Calculated properties

crystal & symmetry & method & average nearest-neighbor distance at the 6-coordinate Zr site [Å] \\
\hline
Sr2ZrIrO6 & No. 12 & r2SCAN meta-GGA & 2.069 \\